DFT results

rhombohedral Mg8N4HF3 [R-3m, #166]
functional: WC
remark: doubtful: it includes the strain energy of another functional's geometry
formation enthalpy: -1.47 eV per atom

trigonal TiPtSTe3 [P3m1, #156], neutral sulfur vacancy, 24-atom cell, from the pure elements
functional: r2SCAN+D3(BJ)
formation enthalpy: 2.70 eV

Sr3Fe2SnO9 [P-3]
functional: DFT (r2SCAN)
remark: doubtful
spin polarisation near the Fermi level: 81.08 %

Mg2Ru2P [P4/mbm]
functional: PET-OMAD-S (machine-learned potential)
lowest optical phonon frequency at Γ (imaginary shown as negative): 103.0 cm⁻¹